| Compound | Space group | System | Method | Remark | Net magnetic moment [μB per atom] |
|---|---|---|---|---|---|
| NiVO4 | C2/m | (001) surface, 6.0 Å film | r2SCAN | - | 0.17 |
| monoclinic HfMoSn₂Se₈ | No. 12 | - | LDA | not the ground state | 0.02 |
| orthorhombic Ag₆NiRh₂Au₃ | No. 65 | - | MVS | - | 0.18 |
| monoclinic Pt₂Pd₂Ni₅ | No. 12 | - | optPBE-vdW | - | 0.53 |
| MnNi₃Ga | - | (110) film, approximately 8 Å thick, indexed in the ordered unit cell, with Au on the outermost Ni sites | HISS | - | 1.13 |
| V2WFe4Ga | Pmmm | - | LDA | doubtful: the run may have ended in a false, metastable or unconverged electronic or spin state | 0.00 |
| (110) cubic TiVRuSn surface | No. 216 | film 6.7 angstroms in thickness | PBEsol | - | 0.63 |
| NiTaO4 | I41md | - | HISS | - | 0.17 |